We ran BEEF-vdW on the (101) surface of NiAuSn4 (P4/mmm) (11.2 Å film) (remark: doubtful) and found that its N(E) within ~0.2 eV of E_F is 0.471 states/eV per atom.

When the (110) surface of Y2IrIn (P4/mmm) (9.7 Å film) is calculated with HISS, the N(E) within ~0.2 eV of E_F is 0.527 states/eV per atom.

When a (100)-oriented film of NiPdCaP2 (~8 Å thick, outermost Ca replaced by La) is calculated with WC, the N(E) within ~0.2 eV of E_F is 0.381 states/eV per atom.

We ran OFR2 on a (110)-oriented orthorhombic Cu3NiPt surface (Imm2, no. 44) (8.4 Å thick) and found that its N(E) within ~0.2 eV of E_F is 0.736 states/eV per atom.

We ran r2SCAN on a (001)-oriented tetragonal La2AsSe surface (I41/amd, no. 141) (6.1 Å thick) and found that its N(E) within ~0.2 eV of E_F is 0.496 states/eV per atom.

We ran HSE06 on the (110) surface of rutile MoO2 (P42/mnm) (13.1 Å film) and found that its N(E) within ~0.2 eV of E_F is 0.108 states/eV per atom, its spin polarization near the Fermi level is 100 % and its largest single-site spin moment (m_max) is 1.489 Bohr magnetons.

When orthorhombic Al4Ni2ScCa (Amm2, no. 38) is calculated with HSE06, the N(E) within ~0.2 eV of E_F is 0.395 states/eV per atom.

When a (001)-oriented film of Al3Mn4 (parent-cubic {100} orientation, with a thickness of about 10 Å) is calculated with HISS, the N(E) within ~0.2 eV of E_F is 0.366 states/eV per atom.